| Formula | Symmetry | System | Functional | Remark | Configuration-coordinate difference ΔQ between the q = +1 and q = 0 equilibrium geometries [amu^½ Å] | ΔR_max between charge states +1 and 0 [angstrom] |
|---|---|---|---|---|---|---|
| α-quartz SiO2 | P3221 | C on O's site, net spin 1 μB at charge +1 and 2 μB at charge 0, in a metastable form at charge 0 | HSE06 | one charge is never the lowest (negative U) | 10.72 | 0.83 |